First-principles data

Q: What does r2SCAN on r2SCAN+rVV10 geometries give for intact adsorbed AlEt3 on clean (001) face of HfO$_{2}$ in the monoclinic phase (coverage 0.95 × 10¹⁴ cm⁻²) (remark: the surface is metastable, as it has a lower form; at best metastable, as a reacted form is lower)?
A: The adsorbate-induced vacuum level shift relative to the adsorbate-free surface is -0.44 eV.

Task: estimate the r2SCAN on r2SCAN+rVV10 geometries result for intact adsorbed 2,2,6,6-tetramethyl-3,5-heptanedione (enol) on a-Al$_{2}$O$_{3}$ with OH coverage of 7.2 nm⁻² (coverage 0.45 × 10¹⁴ cm⁻²) (remark: one small patch, and a learned potential made the glass; the surface is metastable, as it has a lower form).
Answer: adsorbate-induced vacuum level shift relative to the adsorbate-free surface -0.58 eV

Task: estimate the r2SCAN on r2SCAN+rVV10 geometries result for reacted AlEt3 (split into C4H10Al (on Cu and O) and C2H5O (with O from the slab, with no bond to the surface)) on bare (111) face of Cu$_{2}$O (coverage 0.81 × 10¹⁴ cm⁻²) (remark: another termination may be more stable; the surface is metastable, as it has a lower form; other products may be lower).
Answer: adsorbate-induced vacuum level shift relative to the adsorbate-free surface -1.01 eV

Q: What does r2SCAN on r2SCAN+rVV10 geometries give for the adsorbed product of the step O-H* + (O)2Zr(NMe2)2* → (O)3Zr(NMe2)* + HNMe2 (earlier: Zr(NMe2)4 binds at O-H and loses NMe2 as HNMe2, then the grafted group loses NMe2 as HNMe2 to another O-H) on hydroxyl-covered monoclinic ZrO$_{2}$($\bar{1}$11) with a bridging OH density of 4.5 × 10¹⁴ cm⁻² (coverage 0.75 × 10¹⁴ cm⁻²) (remark: the product may have lower forms)?
A: The adsorbate-induced vacuum level shift relative to the adsorbate-free surface is 0.19 eV.

Task: estimate the r2SCAN on r2SCAN+rVV10 geometries result for intact adsorbed Hf(MeCp)2Me(OMe) on amorphous SiO$_{2}$ with a surface fluorine density of 4.1 nm⁻² (coverage 0.69 × 10¹⁴ cm⁻²) (remark: one small patch, and a learned potential made the glass; the surface is metastable, as it has a lower form; partly dissociated, with a bond stretched by over 18%).
Answer: adsorbate-induced vacuum level shift relative to the adsorbate-free surface -0.95 eV

Task: estimate the r2SCAN on r2SCAN+rVV10 geometries result for the adsorbed product of the step Si-H* + SiCl4 → Si-SiCl3* + HCl on (100)-oriented Si$_{0.5}$Ge$_{0.5}$ in the 2×1 dimer reconstruction with one chemisorbed H at every dimer atom (coverage 0.82 × 10¹⁴ cm⁻²) (remark: one random arrangement of the alloy; the product may have lower forms).
Answer: adsorbate-induced vacuum level shift relative to the adsorbate-free surface 0.34 eV

Q: What does r2SCAN on r2SCAN+rVV10 geometries give for the adsorbed product of the step H2S → SH* + H* (H2S dissociates at a bond to H) on bare rutile TiO2(110) (coverage 0.87 per nm²) (remark: the product may have lower forms)?
A: The adsorbate-induced vacuum level shift relative to the adsorbate-free surface is -0.12 eV.

Task: estimate the r2SCAN on r2SCAN+rVV10 geometries result for intact adsorbed SiMe2(NMe2)2 on clean (0001) surface of β-Si$_{3}$N$_{4}$ (coverage 0.67 × 10¹⁴ cm⁻²) (remark: the surface is metastable, as it has a lower form; at best metastable, as a reacted form is lower).
Answer: adsorbate-induced vacuum level shift relative to the adsorbate-free surface -1.43 eV

Task: estimate the r2SCAN on r2SCAN+rVV10 geometries result for reacted SiF2 (turned into ClF2Si (with Cl from the slab, on Si)) on (2×1)-reconstructed Si(100) surface with each dimer atom capped by one Cl (coverage 0.85 × 10¹⁴ cm⁻²) (remark: other products may be lower).
Answer: adsorbate-induced vacuum level shift relative to the adsorbate-free surface -0.02 eV